Computed values

## amorphous mixed oxide of indium, gallium and zinc in the atomic proportions 1:2:1, In atom (bonded to 6 O; 3.76 Å from the defect) at an O vacancy (charge 0; the missing O was bonded to 1 In, 2 Ga and 1 Zn; nearest metals Ga at 1.6 Å, In at 1.7 Å, Ga at 2.5 Å, Zn at 2.6 Å and In at 3.8 Å)
LAK on r2SCAN geometries results
remark: such values missed their lab check, which had only other elements; a learned potential made the glass
¹¹⁵In quadrupolar coupling constant C_Q: -392 MHz

## the gas-phase dissociation AlMe(Me-amd) → Al(Me-amd) + CH3, Me-amd: N,N'-dimethylacetamidinato
r2SCAN-D4//ωB97X-D3(BJ) results
remark: not checked against measurements
bond dissociation energy (BDE) at 0 K: 2.16 eV

## bare Pt(111), reaction Ru(tmm)(CO)3 → Ru(tmm)(CO)2* + CO* (Ru(tmm)(CO)3 = tricarbonyl(trimethylenemethane)ruthenium) at a full inhibitor layer of bis(dimethylamino)dimethylsilane (bound by SiMe2(NMe2)2 → SiC6H17N2* + ½ H2; 1.2 per nm²), 1.67 nm² cell
r2SCAN+rVV10 results
remark: not checked against measurements
transition-state energy referenced to the reactants at infinite separation: -2.27 eV
reaction barrier from the adsorbed state: 0.01 eV
TS energy on the inhibited surface relative to that on the uninhibited surface, each at its best site: 1.43 eV
ΔE_rxn (separated reactants → adsorbed products): -3.18 eV

## gaseous TeOF2, name: difluorooxotellurium
PBE0-D3(BJ)//ωB97X-D3(BJ) results
remark: not checked against measurements
vertical IP: 11.40 eV
adiabatic ionization energy: 10.95 eV
vertical electron affinity: 0.67 eV
vertical detachment energy (VDE) of the anion: 3.55 eV

## inward diffusion of H at the ferromagnetic Ni(111) surface, 2.1 H atoms/nm², from its most stable site on the surface to that up to 2.15 Å deep, no tunneling
RPBE + harmonic transition-state theory on rescaled rev-vdW-DF2 geometries and vibrations results
log₁₀ rate constant (s⁻¹) at 200 °C: 5.0
log₁₀ rate constant (s⁻¹) at 300 °C: 6.4
log₁₀ rate constant (s⁻¹) at 400 °C: 7.4

## polar orthorhombic (Pca21) ZrO2 with Ge on 6.25% of the cation sites, with the dopants filling adjacent cation planes in turn, normal to the polar phase's b axis, stress-free, Zr30Ge2O64 cell
LDA results
remark: not checked against measurements
lattice constant a: 5.219 Å
lattice parameter b: 5.009 Å
c-axis lattice constant: 5.026 Å

## intermediate in the gas-phase formation of GaH(CH3)2 and AlH2(CH3) from Ga(CH3)3 and AlH3 via ligand exchange, S = 0, new bonds formed and old bonds not yet broken
PBE0-D3(BJ)//ωB97X-D3(BJ) results
remark: not checked against measurements
enthalpy at 298 K with respect to the infinitely separated reactants: -109.3 kJ/mol

## phosphosilicate glass with one P to eight Si (modelled as Si32P4O74), reaction Si-O + H2O → Si-OH + H-O of one molecule with one Si-O bond, at the bond with the lowest transition state found
rev-vdW-DF2 on r2SCAN+rVV10 geometries results
remark: barely checked against measurements; the glass is a bond-switching model; probably about 0.2 eV too low, to judge by coupled cluster on molecules
activation barrier ΔE‡ referenced to the molecule's most stable precursor state at the bond: 0.73 eV